[DFT-PBEsol] CdZn2CuMg3Si2 (#38): atomic volume = 17.0 A^3/atom